First-principles data

Compound; System; Theory; Remark; Frequency of the soft mode polarized along a [cm-1]; Soft phonon frequency for polarization along b [cm-1]; Polar soft-mode frequency ωSM along c [cm-1]; Relative weight of the soft mode in the phonon part of the permittivity (E ∥ a); Δε_soft/ε_ion along b; c-axis soft-mode contribution normalized to the c-axis ionic dielectric constant
Ge-doped SrZrO3 perovskite (1 Ge replacing Zr per 8 f.u.); unstressed P-1 structure, pseudo-cubic axes ordered a ≤ b ≤ c; GGA-PBEsol; the same calculation in r2SCAN+rVV10 missed its lab check; 76; 80; 222; 0.15; 0.11; 0.13
periodic (111) heterostructure of alternating BaTiO3 and BaSnO3 perovskite layers; 1 and 1 cation planes in turn, stress-free, space group Fm-3m, pseudocubic axes a ≤ b ≤ c; DFT-LDA; the same calculation in r2SCAN+rVV10 missed its lab check; 148; 148; 148; 0.23; 0.23; 0.23
perovskite NaTaO3; (110) film at 0% biaxial strain, space group P-1, pseudocubic axes a ≤ b; r2SCAN+rVV10; "this method missed its lab check; its force constants are noisier than usual; r2SCAN+rVV10 missed a lab check of how strain shifts anatase's soft mode; the soft mode is very sensitive to the pseudopotentials"; 42; 42; 98; 0.67; 0.31; 0.66
8-formula-unit perovskite BaTiO3 supercell with 2 K for Ba and 2 Nb for Ti; single SQS, zero stress, space group Cm, pseudocubic a ≤ b ≤ c; DFT-LDA; "the same calculation in r2SCAN+rVV10 missed its lab check; the cell is polar, so this may be a frozen ferroelectric's response"; 132; 132; 165; 0.31; 0.31; 0.40
La/Na-substituted CaTiO3 in the perovskite structure (1 Ca-site La and 1 Ca-site Na per 8 f.u.); lowest-energy ordering sampled, stress-free Pm structure, pseudocubic axes labeled so that a ≤ b ≤ c; DFT-LDA; "the same calculation in r2SCAN+rVV10 missed its lab check; the perovskite cell's tilts and polarity may come from its cation order; the cell is polar, so this may be a frozen ferroelectric's response"; 88; 106; 106; 0.43; 0.21; 0.15
perovskite SrHfO3 with 1 Zn for Hf and 2 Nb for Hf in 8 formula units; lowest arrangement found, stress-free, space group P-1, pseudocubic axes a ≤ b ≤ c; r2SCAN+rVV10; this method missed its lab check; 207; 168; 170; 0.10; 0.22; 0.12
defective CaTiO3 in the perovskite structure with 1 O vacancy and 2 Ca-site Na per 8 f.u.; most favorable arrangement found, cell and ions relaxed, space group P1, referred to pseudo-cubic axes a ≤ b ≤ c; GGA-PBEsol; "the same calculation in r2SCAN+rVV10 missed its lab check; the perovskite cell's tilts and polarity may come from its cation order; the cell is polar, so this may be a frozen ferroelectric's response"; 84; 84; 86; 0.21; 0.10; 0.28
perovskite CaTiO3 with 2 substitutional Nd_Ca and 1 V_Ca in 8 formula units; most favourable arrangement found, vanishing stress tensor, Pmm2, pseudocubic setting with a ≤ b ≤ c; DFT-LDA; "the same calculation in r2SCAN+rVV10 missed its lab check; the perovskite cell's tilts and polarity may come from its cation order; the cell is polar, so this may be a frozen ferroelectric's response"; 43; 119; 89; 0.44; 0.19; 0.37
rutile TiO2 with 1 Ti replaced by Dy and 1 interstitial hydrogen in a supercell of 16 formula units; lowest-energy configuration in the search, zero-stress geometry, symmetry P1, a ≤ b along the parent rutile axes; r2SCAN+rVV10; "this method missed its lab check; the rutile cell can't hold a distortion that may lower it; the cell is polar, so this may be a frozen ferroelectric's response; undoped rutile TiO2 comes out much too soft"; 35; 50; 79; 0.17; 0.37; 0.25
Ce-doped CaTiO3 perovskite (1 Ce replacing Ti per 8 f.u.); stress-free cell, P1, pseudocubic setting with a ≤ b ≤ c; DFT-LDA; "the same calculation in r2SCAN+rVV10 missed its lab check; the cell is polar, so this may be a frozen ferroelectric's response"; 118; 109; 118; 0.11; 0.19; 0.18
rutile TiO2 with 3 B substituting for Ti and 1 B interstitial per 16 formula units; lowest-energy configuration in the search, zero-stress geometry, symmetry P1, a ≤ b along the parent rutile axes; r2SCAN+rVV10; "this method missed its lab check; the rutile cell can't hold a distortion that may lower it; the cell is polar, so this may be a frozen ferroelectric's response; undoped rutile TiO2 comes out much too soft"; 69; 69; 187; 0.37; 0.40; 0.07